Computed values

| compound | space group | theory | average volume per atom [Å^3/atom] |
|---|---|---|---|
| ZrSn2N4 | Pm | PET-OMat-S (machine-learned potential) | 17.2 |